{"formula": "HfSe2", "case": "2D sheet", "xc": "PBEsol", "theoretical Eg [eV]": 0.4}
{"formula": "LaNbS4", "sg": "Cm", "xc": "revTPSS", "remark": "doubtful", "electronic density of states near the Fermi level (within about 0.2 eV) [states/eV per atom]": 0.284}
{"formula": "monoclinic TaNb3Se8", "sg": "P2/m, monoclinic", "xc": "PBEsol", "volume [Å3/atom]": 21}
{"formula": "monoclinic CsBi", "sg": "P2_1/c, monoclinic", "xc": "PBE", "conduction-band effective mass [m_e]": 0.53}
{"formula": "A15 Nb3Al", "sg": "Pm-3n", "case": "+1% biaxial strain in the (110) plane, other dimensions held", "xc": "r²SCAN", "mean nearest-neighbor separation [angstrom]": 2.670, "minimum distance from Nb to its nearest neighbors [angstrom]": 2.592, "longest Nb bond length in the first coordination shell [angstrom]": 3.240}
{"formula": "tetragonal Pb2BiNbO6", "sg": "P4/mmm, tetragonal", "xc": "PBEsol", "remark": "doubtful: it includes the strain energy of another functional's geometry", "formation enthalpy [eV per atom]": -1.5}
{"formula": "tetragonal Ba4CaCr5O15", "sg": "P4/m, tetragonal", "xc": "r²SCAN", "maximum local spin moment [Bohr magnetons]": 2.430}
{"formula": "tetragonal CsRbPb2Br6", "sg": "P4/mmm, tetragonal", "xc": "HSE06", "theoretical direct gap Eg,dir [eV]": 2.443}